Relaxed structures from a DFT study of GeH4 adsorbed on hydroxylated wurtzite ZnO(10-10), with 3.0 terminal OH, 3.0 bridging OH and 3.0 H2O per nm²

They can include metastable forms and reference structures, such as a clean host or a free molecule. Learned potentials proposed many of the starting structures, and made any amorphous part.

A slab (GeH36O80Zn64), relaxed in r2SCAN+rVV10 with the first 88 atoms held:
181
Lattice="12.9027 0 0 0 10.3924 0 0 0 31" pbc="T T F"
H 1.854 4.167 5.003
H 8.318 4.17 5.008
H 1.847 9.373 5
H 8.319 9.37 5.009
H 6.069 4.037 5.57
H 12.515 4.037 5.569
H 6.075 9.238 5.571
H 12.517 9.236 5.568
O 1.286 4.003 5.761
O 5.088 4.026 5.765
O 7.744 4.007 5.762
O 11.533 4.026 5.764
O 1.282 9.206 5.76
O 5.092 9.226 5.764
O 7.747 9.205 5.763
O 11.533 9.224 5.76
H 4.942 3.122 6.176
H 11.389 3.121 6.174
H 4.946 8.321 6.171
H 11.388 8.32 6.169
H 1.544 2.453 6.562
H 7.999 2.456 6.565
H 1.546 7.647 6.561
H 8.002 7.651 6.565
O 4.84 1.925 7.349
O 11.291 1.925 7.347
Zn 1.596 5.087 7.326
Zn 8.048 5.091 7.327
O 4.841 7.121 7.347
O 11.292 7.121 7.347
Zn 1.595 10.286 7.326
Zn 8.048 10.287 7.33
Zn 4.858 0.016 7.388
Zn 11.307 0.016 7.384
O 1.598 1.899 7.387
O 8.049 1.902 7.389
Zn 4.857 5.213 7.388
Zn 11.308 5.212 7.388
O 1.599 7.095 7.386
O 8.051 7.097 7.39
Zn 3.285 2.573 8.286
Zn 6.37 2.577 8.334
Zn 9.738 2.574 8.288
Zn 12.822 2.575 8.333
O 3.223 4.545 8.29
O 9.675 4.546 8.292
Zn 3.287 7.769 8.285
Zn 6.372 7.772 8.333
Zn 9.739 7.77 8.288
Zn 12.823 7.772 8.332
O 3.223 9.742 8.289
O 9.676 9.742 8.292
O 0.008 4.541 8.365
O 6.46 4.542 8.366
O 0.007 9.737 8.365
O 6.46 9.737 8.367
O 3.217 1.942 10.145
O 9.669 1.943 10.146
O 3.217 7.139 10.144
O 9.669 7.139 10.147
O 0 1.941 10.18
O 6.451 1.942 10.181
Zn 0.002 5.164 10.217
Zn 3.221 5.161 10.169
Zn 6.453 5.164 10.218
Zn 9.673 5.161 10.171
O 0 7.138 10.18
O 6.451 7.138 10.181
Zn 0.001 10.359 10.217
Zn 3.221 10.357 10.169
Zn 6.452 10.36 10.218
Zn 9.673 10.357 10.171
Zn 1.617 2.58 11.08
Zn 4.825 2.575 11.082
Zn 8.068 2.58 11.08
Zn 11.278 2.576 11.082
O 1.624 4.546 11.136
O 4.824 4.545 11.131
O 8.075 4.546 11.136
O 11.277 4.545 11.132
Zn 1.617 7.777 11.079
Zn 4.826 7.771 11.081
Zn 8.068 7.777 11.08
Zn 11.279 7.772 11.082
O 1.623 9.742 11.136
O 4.824 9.74 11.131
O 8.075 9.743 11.136
O 11.276 9.74 11.132
O 1.598 1.963 12.952
O 4.842 1.96 12.957
O 8.048 1.964 12.953
O 11.294 1.96 12.957
Zn 1.608 5.19 12.989
Zn 4.84 5.184 12.984
Zn 8.059 5.191 12.989
Zn 11.294 5.184 12.984
O 1.598 7.159 12.952
O 4.842 7.156 12.956
O 8.048 7.159 12.952
O 11.296 7.156 12.957
Zn 1.609 10.386 12.989
Zn 4.841 10.38 12.983
Zn 8.056 10.388 12.987
Zn 11.293 10.38 12.983
Zn 3.217 2.584 13.877
Zn 6.448 2.581 13.917
Zn 9.668 2.586 13.873
Zn 12.901 2.581 13.915
O 0.003 4.559 13.93
O 3.221 4.557 13.904
O 6.453 4.558 13.928
O 9.673 4.558 13.902
Zn -0.001 7.775 13.919
Zn 3.216 7.779 13.878
Zn 6.448 7.777 13.915
Zn 9.669 7.779 13.875
O 0.003 9.753 13.924
O 3.222 9.751 13.9
O 6.452 9.755 13.928
O 9.67 9.751 13.895
O 3.21 1.96 15.725
O 9.66 1.963 15.722
Zn 9.752 5.191 15.748
O 3.208 7.156 15.726
O 9.663 7.156 15.724
Zn 3.304 10.388 15.745
Zn 9.741 10.391 15.736
O 6.447 1.965 15.795
O 12.899 1.964 15.791
Zn 3.299 5.191 15.751
Zn 6.383 5.188 15.787
Zn 12.837 5.188 15.79
O 6.447 7.161 15.793
O 12.899 7.162 15.799
Zn 6.382 10.385 15.787
Zn 12.838 10.383 15.783
Zn 4.814 2.633 16.702
Zn 11.267 2.632 16.697
O 1.619 4.511 16.695
O 4.833 4.541 16.733
O 8.071 4.516 16.693
O 11.284 4.541 16.735
Zn 4.814 7.828 16.7
Zn 11.266 7.831 16.7
O 1.624 9.711 16.68
O 4.833 9.737 16.734
O 8.069 9.712 16.691
O 11.275 9.741 16.713
Zn 1.62 2.505 16.763
Zn 8.073 2.508 16.762
Zn 1.621 7.706 16.772
Zn 8.072 7.706 16.758
H 1.672 5.067 17.519
H 8.121 5.07 17.516
H 1.671 10.264 17.506
H 8.124 10.267 17.514
H 4.729 0.541 17.911
H 11.176 0.528 17.869
H 4.738 5.739 17.912
H 11.179 5.73 17.904
O 1.923 1.413 18.323
O 4.581 1.444 18.323
O 8.389 1.423 18.324
O 11.046 1.425 18.308
O 1.94 6.609 18.325
O 4.591 6.642 18.322
O 8.383 6.626 18.325
O 11.029 6.634 18.318
H 10.066 1.443 18.512
H 3.599 1.453 18.518
H 3.608 6.65 18.515
H 10.044 6.646 18.508
H 0.096 8.968 18.88
H 1.344 1.562 19.075
H 7.818 1.582 19.081
H 1.375 6.782 19.083
H 7.814 6.79 19.081
H 10.757 9.124 19.946
Ge 12.251 9.051 20.206
H 12.715 10.298 20.948
H 12.584 7.818 21.034

A slab (GeH36O80Zn64), relaxed in r2SCAN+rVV10 with the first 88 atoms held:
181
Lattice="12.9027 0 0 0 10.3924 0 0 0 31" pbc="T T F"
H 1.854 4.167 5.003
H 8.318 4.17 5.008
H 1.847 9.373 5
H 8.319 9.37 5.009
H 6.069 4.037 5.57
H 12.515 4.037 5.569
H 6.075 9.238 5.571
H 12.517 9.236 5.568
O 1.286 4.003 5.761
O 5.088 4.026 5.765
O 7.744 4.007 5.762
O 11.533 4.026 5.764
O 1.282 9.206 5.76
O 5.092 9.226 5.764
O 7.747 9.205 5.763
O 11.533 9.224 5.76
H 4.942 3.122 6.176
H 11.389 3.121 6.174
H 4.946 8.321 6.171
H 11.388 8.32 6.169
H 1.544 2.453 6.562
H 7.999 2.456 6.565
H 1.546 7.647 6.561
H 8.002 7.651 6.565
O 4.84 1.925 7.349
O 11.291 1.925 7.347
Zn 1.596 5.087 7.326
Zn 8.048 5.091 7.327
O 4.841 7.121 7.347
O 11.292 7.121 7.347
Zn 1.595 10.286 7.326
Zn 8.048 10.287 7.33
Zn 4.858 0.016 7.388
Zn 11.307 0.016 7.384
O 1.598 1.899 7.387
O 8.049 1.902 7.389
Zn 4.857 5.213 7.388
Zn 11.308 5.212 7.388
O 1.599 7.095 7.386
O 8.051 7.097 7.39
Zn 3.285 2.573 8.286
Zn 6.37 2.577 8.334
Zn 9.738 2.574 8.288
Zn 12.822 2.575 8.333
O 3.223 4.545 8.29
O 9.675 4.546 8.292
Zn 3.287 7.769 8.285
Zn 6.372 7.772 8.333
Zn 9.739 7.77 8.288
Zn 12.823 7.772 8.332
O 3.223 9.742 8.289
O 9.676 9.742 8.292
O 0.008 4.541 8.365
O 6.46 4.542 8.366
O 0.007 9.737 8.365
O 6.46 9.737 8.367
O 3.217 1.942 10.145
O 9.669 1.943 10.146
O 3.217 7.139 10.144
O 9.669 7.139 10.147
O 0 1.941 10.18
O 6.451 1.942 10.181
Zn 0.002 5.164 10.217
Zn 3.221 5.161 10.169
Zn 6.453 5.164 10.218
Zn 9.673 5.161 10.171
O 0 7.138 10.18
O 6.451 7.138 10.181
Zn 0.001 10.359 10.217
Zn 3.221 10.357 10.169
Zn 6.452 10.36 10.218
Zn 9.673 10.357 10.171
Zn 1.617 2.58 11.08
Zn 4.825 2.575 11.082
Zn 8.068 2.58 11.08
Zn 11.278 2.576 11.082
O 1.624 4.546 11.136
O 4.824 4.545 11.131
O 8.075 4.546 11.136
O 11.277 4.545 11.132
Zn 1.617 7.777 11.079
Zn 4.826 7.771 11.081
Zn 8.068 7.777 11.08
Zn 11.279 7.772 11.082
O 1.623 9.742 11.136
O 4.824 9.74 11.131
O 8.075 9.743 11.136
O 11.276 9.74 11.132
O 1.597 1.963 12.952
O 4.843 1.959 12.957
O 8.049 1.962 12.953
O 11.293 1.96 12.957
Zn 1.604 5.192 12.987
Zn 4.841 5.183 12.983
Zn 8.06 5.19 12.989
Zn 11.292 5.184 12.984
O 1.596 7.16 12.952
O 4.842 7.156 12.956
O 8.049 7.159 12.952
O 11.294 7.157 12.957
Zn 1.607 10.387 12.989
Zn 4.841 10.38 12.984
Zn 8.059 10.386 12.99
Zn 11.292 10.38 12.985
Zn 3.217 2.582 13.875
Zn 6.449 2.579 13.919
Zn 9.667 2.582 13.878
Zn 12.899 2.581 13.916
O 0.001 4.559 13.929
O 3.218 4.555 13.895
O 6.453 4.556 13.924
O 9.673 4.555 13.901
Zn 3.216 7.782 13.873
Zn 6.449 7.777 13.915
Zn 9.668 7.78 13.877
Zn 12.899 7.777 13.918
O 0.002 9.754 13.929
O 3.221 9.754 13.903
O 6.453 9.755 13.929
O 9.672 9.753 13.904
O 3.21 1.959 15.724
O 9.659 1.959 15.726
Zn 3.289 5.195 15.737
Zn 9.753 5.191 15.746
O 3.208 7.16 15.722
O 9.661 7.156 15.725
Zn 3.299 10.387 15.749
O 6.446 1.965 15.798
O 12.898 1.965 15.794
Zn 6.385 5.187 15.782
Zn 12.832 5.188 15.788
O 6.446 7.16 15.791
O 12.897 7.161 15.796
Zn 6.384 10.384 15.79
Zn 9.749 10.387 15.751
Zn 12.833 10.384 15.787
Zn 4.814 2.635 16.7
Zn 11.264 2.632 16.701
O 1.617 4.516 16.692
O 4.823 4.545 16.714
O 8.073 4.514 16.681
O 11.283 4.541 16.734
Zn 4.815 7.828 16.697
Zn 11.264 7.828 16.702
O 1.618 9.712 16.694
O 4.831 9.737 16.735
O 8.069 9.707 16.694
O 11.283 9.737 16.734
Zn 1.621 2.51 16.76
Zn 8.071 2.509 16.771
Zn 1.62 7.705 16.763
Zn 8.071 7.701 16.763
H 1.672 5.071 17.515
H 8.12 5.067 17.507
H 1.669 10.266 17.518
H 8.122 10.262 17.518
H 4.728 0.535 17.905
H 11.188 0.542 17.912
H 4.723 5.726 17.871
H 11.178 5.737 17.912
O 1.933 1.43 18.327
O 4.578 1.439 18.318
O 8.388 1.413 18.325
O 11.04 1.445 18.323
O 1.936 6.62 18.325
O 4.592 6.623 18.309
O 8.373 6.61 18.323
O 11.03 6.641 18.323
H 3.594 1.451 18.509
H 10.057 1.454 18.516
H 3.612 6.641 18.511
H 10.048 6.65 18.517
H 6.528 3.799 18.902
H 1.365 1.595 19.084
H 7.823 1.586 19.083
H 1.366 6.779 19.082
H 7.793 6.758 19.075
H 4.272 3.925 19.939
Ge 5.763 3.865 20.22
H 6.096 2.628 21.044
H 6.203 5.111 20.978

A slab (GeH36O80Zn64), relaxed in r2SCAN+rVV10 with the first 88 atoms held:
181
Lattice="12.9027 0 0 0 10.3924 0 0 0 31" pbc="T T F"
H 1.854 4.167 5.003
H 8.318 4.17 5.008
H 1.847 9.373 5
H 8.319 9.37 5.009
H 6.069 4.037 5.57
H 12.515 4.037 5.569
H 6.075 9.238 5.571
H 12.517 9.236 5.568
O 1.286 4.003 5.761
O 5.088 4.026 5.765
O 7.744 4.007 5.762
O 11.533 4.026 5.764
O 1.282 9.206 5.76
O 5.092 9.226 5.764
O 7.747 9.205 5.763
O 11.533 9.224 5.76
H 4.942 3.122 6.176
H 11.389 3.121 6.174
H 4.946 8.321 6.171
H 11.388 8.32 6.169
H 1.544 2.453 6.562
H 7.999 2.456 6.565
H 1.546 7.647 6.561
H 8.002 7.651 6.565
O 4.84 1.925 7.349
O 11.291 1.925 7.347
Zn 1.596 5.087 7.326
Zn 8.048 5.091 7.327
O 4.841 7.121 7.347
O 11.292 7.121 7.347
Zn 1.595 10.286 7.326
Zn 8.048 10.287 7.33
Zn 4.858 0.016 7.388
Zn 11.307 0.016 7.384
O 1.598 1.899 7.387
O 8.049 1.902 7.389
Zn 4.857 5.213 7.388
Zn 11.308 5.212 7.388
O 1.599 7.095 7.386
O 8.051 7.097 7.39
Zn 3.285 2.573 8.286
Zn 6.37 2.577 8.334
Zn 9.738 2.574 8.288
Zn 12.822 2.575 8.333
O 3.223 4.545 8.29
O 9.675 4.546 8.292
Zn 3.287 7.769 8.285
Zn 6.372 7.772 8.333
Zn 9.739 7.77 8.288
Zn 12.823 7.772 8.332
O 3.223 9.742 8.289
O 9.676 9.742 8.292
O 0.008 4.541 8.365
O 6.46 4.542 8.366
O 0.007 9.737 8.365
O 6.46 9.737 8.367
O 3.217 1.942 10.145
O 9.669 1.943 10.146
O 3.217 7.139 10.144
O 9.669 7.139 10.147
O 0 1.941 10.18
O 6.451 1.942 10.181
Zn 0.002 5.164 10.217
Zn 3.221 5.161 10.169
Zn 6.453 5.164 10.218
Zn 9.673 5.161 10.171
O 0 7.138 10.18
O 6.451 7.138 10.181
Zn 0.001 10.359 10.217
Zn 3.221 10.357 10.169
Zn 6.452 10.36 10.218
Zn 9.673 10.357 10.171
Zn 1.617 2.58 11.08
Zn 4.825 2.575 11.082
Zn 8.068 2.58 11.08
Zn 11.278 2.576 11.082
O 1.624 4.546 11.136
O 4.824 4.545 11.131
O 8.075 4.546 11.136
O 11.277 4.545 11.132
Zn 1.617 7.777 11.079
Zn 4.826 7.771 11.081
Zn 8.068 7.777 11.08
Zn 11.279 7.772 11.082
O 1.623 9.742 11.136
O 4.824 9.74 11.131
O 8.075 9.743 11.136
O 11.276 9.74 11.132
O 1.598 1.963 12.952
O 4.842 1.96 12.957
O 8.048 1.964 12.953
O 11.294 1.96 12.957
Zn 1.608 5.19 12.989
Zn 4.84 5.184 12.984
Zn 8.059 5.191 12.989
Zn 11.294 5.184 12.985
O 1.598 7.159 12.952
O 4.842 7.156 12.956
O 8.049 7.159 12.952
O 11.296 7.156 12.957
Zn 1.609 10.386 12.989
Zn 4.841 10.38 12.983
Zn 8.056 10.388 12.987
Zn 11.293 10.38 12.984
Zn 3.217 2.584 13.877
Zn 6.448 2.581 13.917
Zn 9.668 2.586 13.873
Zn 12.901 2.581 13.915
O 0.003 4.559 13.93
O 3.221 4.557 13.904
O 6.453 4.558 13.928
O 9.673 4.558 13.902
Zn -0.001 7.775 13.919
Zn 3.216 7.779 13.878
Zn 6.448 7.777 13.915
Zn 9.669 7.779 13.875
O 0.003 9.753 13.925
O 3.222 9.751 13.9
O 6.452 9.755 13.928
O 9.67 9.751 13.895
O 3.211 1.96 15.725
O 9.661 1.963 15.722
Zn 9.752 5.191 15.748
O 3.208 7.156 15.726
O 9.663 7.156 15.724
Zn 3.304 10.388 15.745
Zn 9.741 10.391 15.736
O 6.447 1.965 15.795
O 12.899 1.963 15.791
Zn 3.299 5.191 15.751
Zn 6.383 5.188 15.786
Zn 12.837 5.188 15.79
O 6.447 7.161 15.793
O 12.899 7.162 15.798
Zn 6.382 10.385 15.787
Zn 12.838 10.383 15.783
Zn 4.814 2.633 16.702
Zn 11.267 2.632 16.697
O 1.619 4.511 16.695
O 4.833 4.541 16.733
O 8.071 4.515 16.693
O 11.284 4.541 16.735
Zn 4.814 7.828 16.7
Zn 11.266 7.831 16.7
O 1.624 9.711 16.681
O 4.833 9.737 16.734
O 8.069 9.712 16.691
O 11.275 9.741 16.713
Zn 1.62 2.505 16.763
Zn 8.073 2.508 16.762
Zn 1.621 7.706 16.771
Zn 8.073 7.706 16.758
H 1.672 5.067 17.518
H 8.121 5.07 17.517
H 1.671 10.264 17.507
H 8.124 10.267 17.514
H 4.729 0.541 17.911
H 11.176 0.528 17.869
H 4.738 5.739 17.911
H 11.179 5.731 17.905
O 1.924 1.414 18.323
O 4.581 1.444 18.323
O 8.389 1.423 18.324
O 11.046 1.425 18.308
O 1.939 6.608 18.325
O 4.591 6.642 18.322
O 8.384 6.626 18.325
O 11.029 6.634 18.318
H 10.066 1.444 18.512
H 3.6 1.454 18.517
H 3.608 6.65 18.515
H 10.044 6.646 18.508
H 0.09 8.972 18.884
H 1.344 1.562 19.075
H 7.818 1.582 19.081
H 1.374 6.781 19.082
H 7.815 6.79 19.082
H 10.752 9.122 19.952
Ge 12.247 9.05 20.211
H 12.582 7.815 21.036
H 12.709 10.295 20.956

A slab (GeH36O80Zn64), relaxed in r2SCAN+rVV10 with the first 88 atoms held:
181
Lattice="12.9027 0 0 0 10.3924 0 0 0 31" pbc="T T F"
H 1.854 4.167 5.003
H 8.318 4.17 5.008
H 1.847 9.373 5
H 8.319 9.37 5.009
H 6.069 4.037 5.57
H 12.515 4.037 5.569
H 6.075 9.238 5.571
H 12.517 9.236 5.568
O 1.286 4.003 5.761
O 5.088 4.026 5.765
O 7.744 4.007 5.762
O 11.533 4.026 5.764
O 1.282 9.206 5.76
O 5.092 9.226 5.764
O 7.747 9.205 5.763
O 11.533 9.224 5.76
H 4.942 3.122 6.176
H 11.389 3.121 6.174
H 4.946 8.321 6.171
H 11.388 8.32 6.169
H 1.544 2.453 6.562
H 7.999 2.456 6.565
H 1.546 7.647 6.561
H 8.002 7.651 6.565
O 4.84 1.925 7.349
O 11.291 1.925 7.347
Zn 1.596 5.087 7.326
Zn 8.048 5.091 7.327
O 4.841 7.121 7.347
O 11.292 7.121 7.347
Zn 1.595 10.286 7.326
Zn 8.048 10.287 7.33
Zn 4.858 0.016 7.388
Zn 11.307 0.016 7.384
O 1.598 1.899 7.387
O 8.049 1.902 7.389
Zn 4.857 5.213 7.388
Zn 11.308 5.212 7.388
O 1.599 7.095 7.386
O 8.051 7.097 7.39
Zn 3.285 2.573 8.286
Zn 6.37 2.577 8.334
Zn 9.738 2.574 8.288
Zn 12.822 2.575 8.333
O 3.223 4.545 8.29
O 9.675 4.546 8.292
Zn 3.287 7.769 8.285
Zn 6.372 7.772 8.333
Zn 9.739 7.77 8.288
Zn 12.823 7.772 8.332
O 3.223 9.742 8.289
O 9.676 9.742 8.292
O 0.008 4.541 8.365
O 6.46 4.542 8.366
O 0.007 9.737 8.365
O 6.46 9.737 8.367
O 3.217 1.942 10.145
O 9.669 1.943 10.146
O 3.217 7.139 10.144
O 9.669 7.139 10.147
O 0 1.941 10.18
O 6.451 1.942 10.181
Zn 0.002 5.164 10.217
Zn 3.221 5.161 10.169
Zn 6.453 5.164 10.218
Zn 9.673 5.161 10.171
O 0 7.138 10.18
O 6.451 7.138 10.181
Zn 0.001 10.359 10.217
Zn 3.221 10.357 10.169
Zn 6.452 10.36 10.218
Zn 9.673 10.357 10.171
Zn 1.617 2.58 11.08
Zn 4.825 2.575 11.082
Zn 8.068 2.58 11.08
Zn 11.278 2.576 11.082
O 1.624 4.546 11.136
O 4.824 4.545 11.131
O 8.075 4.546 11.136
O 11.277 4.545 11.132
Zn 1.617 7.777 11.079
Zn 4.826 7.771 11.081
Zn 8.068 7.777 11.08
Zn 11.279 7.772 11.082
O 1.623 9.742 11.136
O 4.824 9.74 11.131
O 8.075 9.743 11.136
O 11.276 9.74 11.132
O 1.598 1.963 12.952
O 4.842 1.96 12.957
O 8.048 1.964 12.953
O 11.294 1.96 12.957
Zn 1.608 5.19 12.989
Zn 4.84 5.184 12.984
Zn 8.058 5.191 12.989
Zn 11.294 5.184 12.985
O 1.597 7.159 12.952
O 4.841 7.156 12.956
O 8.048 7.159 12.952
O 11.295 7.156 12.957
Zn 1.609 10.386 12.989
Zn 4.84 10.38 12.983
Zn 8.056 10.388 12.987
Zn 11.293 10.38 12.984
Zn 3.217 2.584 13.877
Zn 6.448 2.581 13.918
Zn 9.668 2.585 13.873
Zn 12.901 2.581 13.915
O 0.002 4.559 13.93
O 3.221 4.556 13.904
O 6.453 4.558 13.928
O 9.673 4.558 13.902
Zn -0.001 7.775 13.919
Zn 3.216 7.778 13.878
Zn 6.448 7.777 13.916
Zn 9.668 7.778 13.875
O 0.002 9.753 13.925
O 3.222 9.751 13.901
O 6.452 9.755 13.928
O 9.67 9.751 13.895
O 3.21 1.96 15.725
O 9.66 1.963 15.722
Zn 9.751 5.191 15.748
O 3.208 7.155 15.726
O 9.662 7.155 15.723
Zn 3.303 10.387 15.746
Zn 9.741 10.391 15.736
O 6.446 1.965 15.795
O 12.898 1.963 15.791
Zn 3.298 5.191 15.751
Zn 6.382 5.188 15.787
Zn 12.837 5.188 15.79
O 6.446 7.161 15.793
O 12.898 7.161 15.798
Zn 6.381 10.384 15.787
Zn 12.837 10.383 15.783
Zn 4.813 2.632 16.702
Zn 11.267 2.632 16.696
O 1.618 4.511 16.695
O 4.832 4.541 16.733
O 8.07 4.515 16.693
O 11.283 4.54 16.735
Zn 4.813 7.828 16.7
Zn 11.265 7.831 16.7
O 1.623 9.711 16.682
O 4.832 9.737 16.734
O 8.069 9.712 16.691
O 11.274 9.741 16.713
Zn 1.62 2.505 16.763
Zn 8.072 2.508 16.762
Zn 1.62 7.705 16.772
Zn 8.072 7.705 16.758
H 1.671 5.067 17.518
H 8.12 5.069 17.517
H 1.67 10.264 17.508
H 8.124 10.267 17.514
H 4.728 0.541 17.911
H 11.175 0.528 17.869
H 4.737 5.739 17.912
H 11.179 5.729 17.903
O 1.923 1.414 18.323
O 4.581 1.444 18.323
O 8.388 1.423 18.324
O 11.045 1.425 18.308
O 1.938 6.609 18.325
O 4.59 6.642 18.323
O 8.383 6.626 18.325
O 11.029 6.633 18.317
H 10.065 1.443 18.512
H 3.599 1.453 18.518
H 3.607 6.65 18.515
H 10.044 6.646 18.508
H 0.083 8.973 18.902
H 1.344 1.563 19.076
H 7.818 1.582 19.081
H 1.372 6.782 19.083
H 7.815 6.791 19.082
H 10.725 9.116 19.928
Ge 12.214 9.046 20.215
H 12.535 7.809 21.043
H 12.66 10.29 20.973
